{"formula": "MnFe2Sn3", "sg": "Cmmm", "case": "interstitial P", "xc": "r2SCAN", "P–host binding energy for a single guest atom [eV]": -0.74, "relaxation volume of one P interstitial [Å³]": 10.3, "change in total magnetization of the cell upon insertion of one P atom [Bohr magnetons]": 1.39}